Simulation summary

Formula & Method & Mo Hirshfeld charge (first reactant) [e] & N–O interatomic distance for the bond undergoing reaction in the second reactant [Å] & Mayer's bond order for the reacting nitrogen-oxygen bond in the second-listed reactant & Partial atomic charge (Hirshfeld) on the reacting nitrogen of the second reactant [e] \\
\hline
gas-phase oxygen transfer Mo(EtCp)2 + N2O → MoO(EtCp)2 + N2 & ωB97X-D3(BJ) & 0.36 & 1.18 & 1.74 & 0.22 \\